Calculated properties

platinum(IV) iodide (PtI₄) (space group No. 43)
functional: r2SCAN+rVV10
remark: the magnetic order is undecided
largest site-resolved magnetic moment: 0.10 μB
net magnetization: 0.03 T
magnitude of the spin polarisation P at the Fermi energy: 28 %
energy of the lowest non-ferromagnetic order relative to the ferromagnetic state: 1.9 meV per magnetic atom

Mg2RuH4 (space group Cmcm)
functional: r2SCAN+rVV10
theoretical density: 3.69 g/cm^3
energy above the convex hull of competing phases: -30 meV atom⁻¹
cohesive energy Ec: 3.20 eV/atom